{"compound": "SrMoF6", "space_group": "Fm-3m", "system": "neutral vacancy on the Sr sublattice (V_Sr), 32-atom simulation cell", "method": "TM", "remark": "doubtful: the average over energy may be far from the value at the Fermi level itself, and can even change the other way", "density of states within about 0.4 eV of the Fermi level [states/eV per atom]": 0.404}
{"compound": "Hf5Ge3N", "space_group": "P63/mcm", "system": "neutral C interstitial, 36-atom cell", "method": "vdW-DF3-opt2", "density of states within about 0.4 eV of the Fermi level [states/eV per atom]": 0.386}